{"compound": "atomic H on NH-precovered Mo(321) (14.4 NH/nm²)", "system": "surface cell area 1.11 nm²", "method": "rev-vdW-DF2", "remark": "the search may have missed a lower arrangement of the layer", "d(H_ads–Mo_surf), shortest [angstrom]": 1.87}